Computed values

| compound | system | theory | remark | minimum Sb–Sb distance within the cluster [Å] | shortest bond length to surface H [Å] | sum of the Bader charges of the cluster atoms [e] | Σm_Hirshfeld over the cluster atoms (spin only) [Bohr magnetons] | adhesion energy relative to the free cluster frozen in its supported geometry (positive = bound) [eV] |
|---|---|---|---|---|---|---|---|---|
| a 3-atom Sb cluster on TiN(111), with a full layer of NH in the places of the next N | lowest flat-lying form | r²SCAN+rVV10 | an idealized termination | 2.77 | 2.98 | -0.39 | 1.5 | 1.16 |